Q: What does r2SCAN+rVV10 give for the band of the rock of CH3 bonded to Si (mixed with the bend of OH bonded to two Hf; antisymmetric Si-C stretch of CH3 bonded to Si; the 2nd highest in wavenumber of 3 such; 2 modes per cell) at the reacting site after the step O-H* + SiMe3Cl → O-SiMe3* + HCl on hydroxylated monoclinic HfO2(-111), with 2.3 terminal OH and 2.3 bridging OH per nm² (1.3 nm² cell) (remark: such values missed their lab check in r2SCAN+rVV10; the product may have lower forms)?
A: The intensity-weighted mean harmonic frequency is 764 1/cm.

Q: What does PBEsol give for the band of the O-H stretch of hydrogen-bonded OH bonded to two Al (one mode per cell) at the reacting site after the step O-H* + SiMe2(NMe2)2 → O-SiMe2(NMe2)* + HNMe2 on hydroxylated α-Al2O3(0001) surface with 15.3 bridging OH groups per nm² (1.4 nm² cell) (remark: such values missed their lab check in r2SCAN+rVV10; the product may have lower forms)?
A: The harmonic normal-mode frequency is 2932 1/cm.

Q: What does rev-vdW-DF2 give for the band of the Sn-H stretch of SnH3 bonded to Si (the higher in wavenumber of 2 such; one mode per cell) at the reacting site after the step SnH4(g) → SnH3* + H* (at the two atoms of one dimer (bare Si and bare Si)) on clean (2 × 1) Si(001) surface (2.4 nm² cell) (remark: the product may have lower forms)?
A: The harmonic normal-mode frequency is 1832 1/cm.

Q: What does PBEsol give for the band of the twist of NH2 bonded to Hf and Si (one mode per cell) at the reacting site after the step N-H* + Hf(NMe2)4 → N-Hf(NMe2)3* + HNMe2 on β-Si3N4(0001) with 6.0 NH2 and 6.0 NH per nm² (1.5 nm² cell) (remark: such values missed their lab check in r2SCAN+rVV10; the product may have lower forms)?
A: The harmonic normal-mode frequency is 918 1/cm.

Q: What does r2SCAN+rVV10 give for a gain peak (mostly the antisymmetric deformation of CH3 bonded to N; the higher in wavenumber of 2 such) in the infrared difference spectrum (after less before, reacting groups only, field normal to the surface, 20 cm-1 line width) of the step O-H* + SiMe2(NMe2)2 → O-SiMe(NMe2)2* + CH4 on OH-terminated amorphous SiO2 (4.1 OH nm⁻²) (1.5 nm² cell) (remark: such values missed their lab check in r2SCAN+rVV10; one small patch, and a learned potential made the glass; the product may have lower forms)?
A: The harmonic normal-mode frequency is 1499 1/cm.

Q: What does PBEsol at r2SCAN's lattice give for interstitial H in zinc-blende GaAs in F-43m (charge +1, C3v symmetry, local vibrational mode: the highest of 2, mainly a stretch of As-H) (remark: rough, as the stretch pulls hard on its neighbours)?
A: The harmonic frequency calculated in the 64-atom host supercell with one k-point is 2001 1/cm.